Simulation summary

Task: estimate the r2SCAN+U+rVV10 result for Tl2CdMnCl6 [R-3].
Answer: conduction-band density-of-states effective mass 0.50 mₑ, effective density of states in the conduction band at 300 K 8.9e+18 cm⁻³, E(next same-spin CB) − E(lowest CB) 0.78 eV, effective mass (holes) 0.85 mₑ, valence-band density-of-states effective mass 1.8 mₑ and hole effective density of states (Nv) at 300 K 5.9e+19 cm⁻³

Q: What does DFT-r2SCAN give for AuRhFe2 [P4/mmm]?
A: The CIE L* is 83, the CIELAB a* is 3, the color parameter b* is 5 and the chroma C* is 6.

Q: What does r2SCAN+rVV10 give for ordered RbSr0.5Ca0.5Cl3 [P2_1/c]?
A: The electron effective mass along [010] is 0.42 mₑ and the conduction-band effective mass normal to that direction is 0.43 mₑ.

Q: What does DFT-r2SCAN give for RuAlO4 [P2_1/c]?
A: The band gap pressure coefficient is -6.7 meV/GPa, the theoretical dE_g/d ln V is 1.56 eV, the theoretical logarithmic volume derivative of the minimum direct bandgap is 1.26 eV, the d ln M/d ln V is 0.62 and the modulus of hydrostatic compression is 233 GPa.

Q: What does DFT-r2SCAN give for CuNi4Cr [P4/mmm]?
A: The V/N is 11 Å³/atom.

Q: What does r2SCAN+rVV10 shifted to the HSE06 gap give for CuSrK2Cl5 [Cmc2_1]?
A: The absorption threshold for vertical transitions at α = 1 μm⁻¹ is 4.18 eV, the theoretical offset of the absorption onset above the band gap is 0.13 eV, the absorption threshold for vertical transitions at α = 10 μm⁻¹ is 5.87 eV, the absorption coefficient at 589 nm from direct transitions is 0.00 per μm and the limiting efficiency of a 0.5-micrometre-thick solar cell based on the direct absorption spectrum is 0.0 %.

Q: What does DFT-r2SCAN give for Sn2RuSc [I4/mmm]?
A: The density of states at the Fermi level is 0.39 per eV per atom.

Task: estimate the r2SCAN+U+rVV10 result for MnNa2Br2Cl2 [Cmmm].
Answer: average net Bader charge per Na atom 0.88 e, average net Bader charge per Mn atom 1.39 e, average net Bader charge per Br atom -0.74 e and average net Bader charge per Cl atom -0.83 e